Computed values

ωB97M-V/C-PCM//B3LYP-D4 run on aqueous cleavage of the Si-Si bond of SiH3-SiH3 (a cluster model of silicon) by OH⁻ with N(CH3)4⁺, 3 further explicit waters, etchant at 1 mol/L, its parts already together, associative path (remark: this method missed its lab check) finished: Gibbs energy barrier at 25 °C (largest rise from the reactants or any minimum reached first) = 36.5 kJ/mol, log10 of the Eyring rate per bond in s⁻¹ (25 °C, 1 mol/L of preassociated etchant) = 6.4
r²SCAN+rVV10 on rescaled r²SCAN geometries run on platinum (Pt) (Fm-3m, No. 225), bound vacancy–carbon pair, C next to 5 Pt, including the vacancy's formation, C taken from CH4 with release of H2 (remark: not checked against measurements; run without spin, though r2SCAN would give the crystal moments) finished: solution energy (without zero-point energy) = 3.47 eV, solution energy (with zero-point energy from r2SCAN) = 2.91 eV
r²SCAN+rVV10 run on a-Al2O3 with a surface OH coverage of 7.2 per nm², reaction O-[C4H12NSi]* + MoO2Br2 → O-MoOBr2(O[C4H12NSi])* at a full inhibitor layer of bis(dimethylamino)dimethylsilane (bound by SiMe2(NMe2)2 + H* → SiC4H12N* + C2H7N; 1.8 per nm²), less one molecule per cell,, 1.11 nm² cell (remark: not checked against measurements; an unconfirmed saddle; one patch of a glass that a learned potential made; other bonds change too; the slab has a lower form) finished: transition-state energy (relative to the separated reactants) = -0.07 eV, activation barrier (from the adsorbed state) = 1.49 eV
PBEsol on r²SCAN+rVV10 geometries run on vacuum-separated Hf0.5Zr0.5O2 (111) slab containing 5 cation planes and constructed from the non-centrosymmetric orthorhombic structure (space group Pca2_1), polar axis c, Hf and Zr in alternate planes, with 4 H2O taken up on each face per 45 Å² cell (remark: not checked against measurements; some molecules are loosely bound and turn easily; sensitive to the arrangement of H) finished: vacuum level at the polarization's positive face minus that at its negative face = -1.25 eV